Calculated properties

Formula	Case	Method	Remark	Stable charge across the gap of Si [e]
O-vacancy defect near the SiO<sub>2</sub>/Si(001) interface, structure 2	depth in a-SiO<sub>2</sub> = 0.2 Å, relative to interface 1	TASK	one site in one model; shallow levels aren't counted	0.00